Simulation summary

## ordered Sn0.5Ge0.5 [#186]
hybrid DFT (HSE06) results
remark: doubtful: it includes the strain energy of another functional's geometry
ΔH_mix from the P63/mmc end members Ge and Sn: 32.19 meV/atom